Calculated properties

HSE06 run on orthorhombic CdBeS2 (cadmium beryllium sulfide) in Pna21, Be_i finished: ε(-1/-2) − E_v = 3.57 eV, E_c − ε(-1/-2) = 0.03 eV